DFT results

Compound, Space group, Case, Functional, Calculated energy band gap [eV]
MgLu3O, Pm-3m, +1% biaxial strain in the (111) plane, LDA, 0.00